Computed values

formula; theory; remark; ΔrE for separately adsorbed species [eV]
step in which adsorbed CH3C(CH2)(O)C(CH)CH2 and adsorbed O react to give adsorbed CH3C(CH)(O)C(CH)CH2 and adsorbed OH on Ru(10-11); RPBE//rev-vdW-DF2; not checked against measurements; 0.74